Crystal, Symmetry, Theory, Result
tetragonal MgCu₄Zn₂, "I4/mmm, #139", DFT (r2SCAN), imaginary part of the interband dielectric function at 3 eV 8.4; imaginary part of the interband dielectric function at 5 eV 4.1
orthorhombic Ag₃VSe₂S₂, "Cmm2, #35", r2SCAN+rVV10, elastic constant C44 5.2 GPa; elastic constant C55 4.2 GPa; elastic constant C66 17.5 GPa